Calculated properties

When thermal ALD of Ru on Ru(0001) using Ru(DMPD)(EtCp) followed by HCOOH (doses: 10 Pa for 2 s then 100 Pa for 10 s, with 5 s purges, dmpd: 2,4-dimethylpentadienyl) is calculated with a mean-field microkinetic model on rev-vdW-DF2 (worse than guessing on published processes) (remark: this model missed its lab check; the model has no sink for the precursor's carbon, so any that stays limits growth; no sign that the precursor is stable; rests on which adsorbates are assumed to crowd each other; the precursor may go on decomposing, so the real window may end far lower; the film may be impure), the T<sub>max</sub> of the ALD window (temperature scan from 50 to 400 °C) is 400 °C.

When thermal ALD of Rh on Rh(111) from Rh(C2H4)2(acac), then H2 (doses: 10 Pa for 2 s then 100 Pa for 10 s, with 5 s purges, acac: acetylacetonate) is calculated with a mean-field microkinetic model on rev-vdW-DF2 (worse than guessing on published processes) (remark: this model missed its lab check; the model has no sink for the precursor's carbon, so any that stays limits growth; no sign that the precursor is stable; the precursor may go on decomposing, so the real window may end far lower; the film may be impure), the T<sub>max</sub> of the ALD window (temperature scan from 50 to 400 °C) is 400 °C.